Calculations on a rhenium substitutional on hafnium in m-hafnium oxide (net spin 1 μB at charge +2 and 2 μB at charge +1) with hybrid DFT (HSE06) (remark: such values missed their lab check) yield a relaxation energy (charge +2, from the geometry of charge +1) of 0.95 eV, a Huang Rhys factor (charge +2, from the geometry of charge +1) of 21, an effective phonon energy (charge +2, along the +2/+1 configuration coordinate) of 37 meV, a relaxation energy (charge +1, from the geometry of charge +2) of 1.01 eV, a Huang Rhys factor (charge +1, from the geometry of charge +2) of 23 and an effective phonon energy (charge +1, along the +2/+1 configuration coordinate) of 37 meV.
Calculations on gaseous CoH (name: cobalt monohydride) with ωB97X-D3(BJ) yield a Hirshfeld charge on the Co atom of 0.12 e, a Hirshfeld charge on the H atom of -0.12 e, a Hirshfeld spin population on the Co atom of 2.00 and a Hirshfeld spin population on the H atom of 0.00.
Calculations on the gas-phase ion-pair formation e⁻ + GeH2Ph → GeHPh⁺ + H⁻ + e⁻ with CCSD(T)//ωB97X-D3(BJ) (remark: not checked against measurements) yield a thermochemical threshold energy at 0 K of 9.67 eV.
With r2SCAN with a full core hole, we obtain for an O atom (neighbours Ga at 1.85 Å (which has 4 O), Zn at 1.87 Å (3 O), Zn at 2.00 Å (5 O)) in amorphous oxide with a metal composition of In:Ga:Zn = 2:1:1 (defect-free, quenched sample 2, 1 eV broadening, energy scale calibrated to ZnO's measured peak) (remark: such values missed their lab check; a learned potential made the glass) an onset of the O K-edge absorption (where the cross-section reaches 0.25 Mb) of 531.74 eV, a centroid of the O K-edge absorption (over 528 to 548 eV) of 538.54 eV, a peak energy of the O K-edge absorption (1st of 4 peaks) of 533.8 eV, a peak energy of the O K-edge absorption (2nd of 4 peaks) of 535.2 eV, a peak energy of the O K-edge absorption (3rd of 4 peaks) of 538.5 eV and a peak energy of the O K-edge absorption (4th of 4 peaks) of 541.9 eV.
Calculations on the reaction Cu(hfac)2* + H* → Cu(hfac)* + Hhfac* on Al-terminated θ-CuAl2(001) (Hhfac: hexafluoroacetylacetone (enol), hfac: hexafluoroacetylacetonate) with rev-vdW-DF2 yield a Cu-O distance in the transition state (breaking bond) of 2.63 Å, a O-H distance in the transition state (forming bond) of 1.22 Å, a magnitude of the transition state's imaginary frequency (rigid slab) of 1130 cm-1, a net Bader charge on the adsorbate in the transition state of -4.96 e and a zero-point correction to the forward barrier of -0.03 eV.
Calculations on the reaction P=O + NH3 → P(NH2)-OH of one molecule with one P=O bond in P-doped silica glass (PSG, atomic P/Si = 1/8, Si$_{32}$P$_{4}$O$_{74}$ supercell) (at one 1.46 Å bond picked as typical, with the attacked P bonded to O at 1.46, O at 1.55, O at 1.57 and O at 1.58 Å, and the double bond's O to 1 P) with PBE0-D3(BJ) on r2SCAN+rVV10 geometries (remark: barely checked against measurements; the glass is a bond-switching model; other bonds change too; probably about 0.2 eV too low, to judge by coupled cluster on molecules; includes the molecule's move from another atom, where it may react more easily) yield an activation barrier (from the molecule's lowest state beside the bond) of 1.69 eV.
Calculations on the gas-phase ion-pair formation e⁻ + BBr3(PMe3) → BBr2(PMe3)⁺ + Br⁻ + e⁻ with ωB97M-V//ωB97X-D3(BJ) (remark: not checked against measurements) yield a thermochemical threshold energy at 0 K of 6.10 eV.
With HSE06 at r2SCAN's lattice, we obtain for an aluminum substitutional on zinc in InGaZnO$_{4}$ (IGZO) (#10) (Ga and Zn ordered in rows, charge +1, Cs symmetry) a mean distance from Al to 4 O neighbours (for the defect's Al) of 1.814 Å.
Calculations on the gas-phase protolysis SiH2Cl2 + HI → SiH2ClI + HCl with PBE0-D3(BJ)//ωB97X-D3(BJ) (remark: the same calculation in ωB97M-V missed its lab check on activation energies) yield an activation enthalpy at 298 K (from separated reactants, singlet path) of 132.8 kJ/mol.
With r2SCAN+rVV10, we obtain for wurtzite Ga$_{0.75}$Sc$_{0.25}$N doped with 12.5% B on the cation sites (stress-free, one quasi-random Ga30Sc12B6N48 cell, uniform polarization reversal through the layered hexagonal structure) (remark: not checked against measurements) a switching barrier of 254.0 meV per formula unit and an energy of the reversed state relative to the start, with the dopants left in place of 1.7 meV per formula unit.
With scalar-relativistic LDA, we obtain for the Li–Ag pair (neutral atoms, isolated) (lowest electronic state found, classical scattering by the repulsive part of the potential, by centre-of-mass energy) (remark: not checked against measurements) a momentum-transfer cross section (at 100 eV) of 1.99 Å², a momentum-transfer cross section (at 300 eV) of 1.04 Å², a momentum-transfer cross section (at 1000 eV) of 0.455 Å² and a momentum-transfer cross section (at 3000 eV) of 0.182 Å².
With PBE0-D3(BJ)//ωB97X-D3(BJ), we obtain for the gas-phase DEA reaction CCl$_{2}$I$_{2}$ + e⁻ → CCl$_{2}$I⁻ + I (remark: not checked against measurements) a thermochemical threshold energy at 0 K of -0.51 eV.
Calculations on a Ga atom (bonded to 4 O; to 5 O without the defect; 2.76 Å from the defect) at interstitial H (charge +1; as a hydroxyl; nearest metals Ga at 2.4 Å, Ga at 2.4 Å, Ga at 2.7 Å, Ga at 2.8 Å and Ga at 3.2 Å) in amorphous oxide with a metal composition of In:Ga:Zn = 1:2:1 with LAK on r2SCAN geometries (remark: such values missed their lab check; a learned potential made the glass; includes a lasting rearrangement of the glass; the sign means little, as η is near 1) yield a quadrupole coupling C_Q of ⁷¹Ga of 16.3 MHz.
With ωB97M-V/C-PCM//B3LYP-D4, we obtain for the breaking of the Si-O bond in a cluster model of SiO$_{2}$, Si(OSiH$_{3}$)$_{2}$F-OSiH$_{3}$, on reaction with H$_{2}$PO$_{4}$⁻ in the aqueous phase (3 further explicit waters, etchant at 1 mol/L, associative path) (remark: this method missed its lab check) a Gibbs energy of the reactant complex relative to the separated reactants (25 °C) of 36.8 kJ/mol, a Gibbs energy of the intermediate relative to the separated reactants (adduct, 25 °C) of 19.2 kJ/mol, a Gibbs energy of the second transition state relative to the separated reactants (Si-O breaks and H transfer, 25 °C) of 42.4 kJ/mol and a Gibbs energy of the product complex relative to the separated reactants (25 °C) of 22.1 kJ/mol.
Calculations on the reaction Si-Si + H2O → Si-OH + H-Si of one molecule with one Si-Si bond in silicon-rich amorphous SiN:H containing 13 at.% hydrogen (modeled as Si$_{52}$N$_{56}$H$_{16}$) (at one 2.5 Å bond picked as typical, with the attacked Si bonded to 3 N and 1 Si, and the leaving Si to 3 N and 1 Si at angles of 81°, 109° and 133° to the bond) with transition-state theory on r2SCAN+rVV10 (remark: not checked against measurements; the glass is a bond-switching model; the attacked bond doesn't fully break; no tunnelling or back reaction) yield a log10 of the prefactor in s⁻¹ (including the zero-point term, 25 °C) of 13.6, a log10 of the rate constant in s⁻¹ (once the molecule is beside the bond, 400 °C) of -4.1, a log10 of the rate per bond in s⁻¹ (in equilibrium with the gas at 1 bar, 400 °C) of -6.2, a log10 of the prefactor in s⁻¹ (including the zero-point term, 400 °C) of 12.3, a log10 of the rate constant in s⁻¹ (once the molecule is beside the bond, 900 °C) of 2.4 and a log10 of the rate per bond in s⁻¹ (in equilibrium with the gas at 1 bar, 900 °C) of -1.5.
Calculations on wurtzite-type AlN substituted with beryllium on 6.25% of the cation sites and compensating nitrogen vacancies on 2.08% of the nitrogen sites (stress-free, one quasi-random Al45Be3N47 cell) with hybrid DFT (HSE06) yield a longitudinal sound speed along c at open circuit of 10.95 km/s.